First-principles data

SrLaAlSiO6 (F-43m) / HSE06 / average volume per atom 10 Å³/atom